Computed values

1. La11V4O26 (P-1, no. 2): r²SCAN+U K/μ 2.31, longitudinal speed of sound 5.22 km s⁻¹, vt 2.74 km s⁻¹, average sound speed v_avg 3.06 km s⁻¹, Debye characteristic temperature 361 K, κL,min 0.94 W/(m·K)
2. ZnPaBr6 (C2/m, no. 12): r²SCAN+rVV10 shifted to the HSE06 gap n∞ 1.93, ε_inf 3.74, real refractive index (589 nm) 1.98, static electronic birefringence 0.074, birefringence Δn at 589 nm 0.085, absorption threshold for vertical transitions at α = 1 μm⁻¹ 4.40 eV
3. C6H20N3O8P (P21, no. 4): r²SCAN+rVV10 number of 2p electrons per carbon atom in filled states 2.7, mean energy of the filled carbon 2p states measured from the valence band edge -4.88 eV, number of 1s electrons per hydrogen atom in filled states 0.5, mean energy of the filled hydrogen 1s states measured from the valence band edge -6.10 eV, number of 3p electrons per phosphorus atom in filled states 1.1, mean energy of the filled phosphorus 3p states measured from the valence band edge -4.58 eV
4. VMo2CoP4 (P-3m1): r2SCAN (remark: metallic, and in good metals electrons carry most of the heat) K/μ 1.43, longitudinal speed of sound 7.44 km s⁻¹, vt 4.48 km s⁻¹, average sound speed v_avg 4.95 km s⁻¹, Debye characteristic temperature 618 K, κL,min 1.6 W/(m·K)
5. CaGaSnH (P3m1, no. 156): r2SCAN ΔE(VB1–VB2) 0.00 eV
6. Gd2Cu2O2TeSe (P4mm, no. 99), 155Gd Mössbauer parameters: r2SCAN ⟨δ⟩ relative to the SmPd3 source 0.54 mm/s
7. Sc2Ni4Zn3 (Cmce, no. 64): r2SCAN distance between the nearest nickel and zinc atoms 2.36 Å, distance between the nearest scandium and nickel atoms 2.66 Å
8. C15H11FN2O3S (P-1): r²SCAN+rVV10 shifted to the HSE06 gap 589 nm refractive index for polarization 38° off the c-axis 1.60, refractive index at 589 nm for light polarized at 52° to b 1.89, real part of the refractive index at 589 nm with the electric field 40° off the a axis 2.18
9. Y8GeAs3Te3 (R-3m, no. 166): r²SCAN+rVV10 arsenic 4s band centre (filled states only, Fermi level at zero) -11.32 eV, number of 4p electrons per arsenic atom in filled states 3.9, arsenic 4p band centre (filled states only, Fermi level at zero) -3.24 eV, number of 5s electrons per tellurium atom in filled states 1.6, tellurium 5s band centre (filled states only, Fermi level at zero) -12.48 eV, number of 5p electrons per tellurium atom in filled states 4.5
10. C6H4BrNO3 (P21/c, no. 14): r²SCAN+rVV10 shifted to the HSE06 gap computed absorption onset energy minus bandgap 0.05 eV, absorption threshold for vertical transitions at α = 10 μm⁻¹ 2.40 eV, α_dir(589 nm) 0.00 per μm, ideal solar cell efficiency for a 0.5 μm thick absorber with direct absorption only 15.3 %
11. K4Cr3Cl10 (I4/mmm, no. 139): r²SCAN+U+rVV10 computed full band gap of the gapped spin channel 5.37 eV
12. TiNb2Sn (P4/mmm, no. 123): r2SCAN CIE 1976 lightness 81, a* value -1, color parameter b* 1, C*ab 2